DFT results

Formula, Space group, Functional, Remark, Result
Y4TeSe5, C2/m, r²SCAN+rVV10, -, largest phonon frequency in the Brillouin zone 264 cm-1; highest zone-center longitudinal optical phonon frequency 264 cm-1; phonon band center 132 cm-1; θD (from mean phonon frequency) 253 K; maximum phonon gap 0 cm-1; zero-point energy 24.5 meV/atom
La3CoAlS7, P63, DFT (r2SCAN), -, largest phonon frequency in the Brillouin zone 490 cm-1; highest zone-center longitudinal optical phonon frequency 487 cm-1; phonon band center 197 cm-1; θD (from mean phonon frequency) 379 K; maximum phonon gap 67 cm-1; zero-point energy 36.7 meV/atom
SrCa3Si2, Pmc2_1, DFT (r2SCAN), -, largest phonon frequency in the Brillouin zone 294 cm-1; highest zone-center longitudinal optical phonon frequency 294 cm-1; phonon band center 161 cm-1; θD (from mean phonon frequency) 309 K; maximum phonon gap 0 cm-1; zero-point energy 30.0 meV/atom
Ba2U2O7, Imma, r²SCAN+U, -, largest phonon frequency in the Brillouin zone 742 cm-1; phonon band center 264 cm-1; θD (from mean phonon frequency) 506 K; maximum phonon gap 48 cm-1; zero-point energy 49.0 meV/atom; constant-volume specific heat capacity at 298 K 0.270 kJ/(kg K)
In2Sn2Te5, C2/m, r²SCAN+rVV10, "has imaginary modes; may be too low, without LO-TO splitting", largest phonon frequency in the Brillouin zone 196 cm-1
Mg7NiSi4O16, P-1, r²SCAN+U, -, largest phonon frequency in the Brillouin zone 1064 cm-1; highest zone-center longitudinal optical phonon frequency 1064 cm-1; phonon band center 464 cm-1; θD (from mean phonon frequency) 891 K; maximum phonon gap 186 cm-1; zero-point energy 86.3 meV/atom
AgIrCl6, C2, r²SCAN+rVV10, "may be too low, without LO-TO splitting", largest phonon frequency in the Brillouin zone 342 cm-1
silicon dioxide, C222_1, DFT (r2SCAN), -, largest phonon frequency in the Brillouin zone 1284 cm-1; highest zone-center longitudinal optical phonon frequency 1284 cm-1
RbIn3S5, P2/m, r²SCAN+rVV10, -, largest phonon frequency in the Brillouin zone 353 cm-1; highest zone-center longitudinal optical phonon frequency 353 cm-1; phonon band center 174 cm-1; θD (from mean phonon frequency) 334 K; maximum phonon gap 0 cm-1; zero-point energy 32.4 meV/atom
AuSbO4, Cc, DFT (r2SCAN), -, largest phonon frequency in the Brillouin zone 849 cm-1; highest zone-center longitudinal optical phonon frequency 849 cm-1; phonon band center 365 cm-1; θD (from mean phonon frequency) 700 K; maximum phonon gap 44 cm-1; zero-point energy 67.9 meV/atom
Cu2F5, C2/c, DFT (r2SCAN), "may be too low, without LO-TO splitting", largest phonon frequency in the Brillouin zone 572 cm-1
Sr2InGaS5, Cmc2_1, DFT (r2SCAN), -, largest phonon frequency in the Brillouin zone 401 cm-1; highest zone-center longitudinal optical phonon frequency 401 cm-1; phonon band center 182 cm-1; θD (from mean phonon frequency) 350 K; maximum phonon gap 28 cm-1; zero-point energy 33.9 meV/atom
TaOBr2Cl, C2/m, r²SCAN+rVV10, -, largest phonon frequency in the Brillouin zone 919 cm-1; highest zone-center longitudinal optical phonon frequency 792 cm-1; phonon band center 202 cm-1; θD (from mean phonon frequency) 388 K; maximum phonon gap 44 cm-1; zero-point energy 37.6 meV/atom
CuZnRhF6, P4_2nm, DFT (r2SCAN), -, largest phonon frequency in the Brillouin zone 531 cm-1; phonon band center 252 cm-1; θD (from mean phonon frequency) 483 K; maximum phonon gap 19 cm-1; zero-point energy 46.8 meV/atom; constant-volume specific heat capacity at 298 K 0.563 kJ/(kg K)
CaBi2RuO8, P2/m, DFT (r2SCAN), "may be too low, without LO-TO splitting", largest phonon frequency in the Brillouin zone 651 cm-1
Ag3Mn3TiS8, R-3m, DFT (r2SCAN), -, largest phonon frequency in the Brillouin zone 312 cm-1; phonon band center 167 cm-1; θD (from mean phonon frequency) 321 K; maximum phonon gap 0 cm-1; zero-point energy 31.1 meV/atom; constant-volume specific heat capacity at 298 K 0.442 kJ/(kg K)